AgInTeSe in I212121 was studied in r2SCAN with spin-orbit coupling, where its valley splitting energy at the top of the valence band with the r2SCAN meta-GGA equals 0.000 meV.
Within r2SCAN with spin-orbit coupling, Ga2SbP in I-42d is found to have a valley splitting energy at the top of the valence band with the r2SCAN meta-GGA of 0.000 meV.
Within r2SCAN with spin-orbit coupling, CdZnSi2P4 in I-4 is found to have a valley splitting energy at the top of the valence band with the r2SCAN meta-GGA of 0.000 meV.
Within r2SCAN with spin-orbit coupling, MgCd3Te4 in P-43m is found to have a valley splitting energy at the top of the valence band with the r2SCAN meta-GGA of 0.000 meV.
MgCd2ZnTe4 in I-4 was studied in r2SCAN with spin-orbit coupling, where its valley splitting energy at the top of the valence band with the r2SCAN meta-GGA equals 0.000 meV.
ordered Mg0.75Zn0.25Te in P-43m was studied in r2SCAN with spin-orbit coupling, where its valley splitting energy at the top of the valence band with the r2SCAN meta-GGA equals 0.000 meV.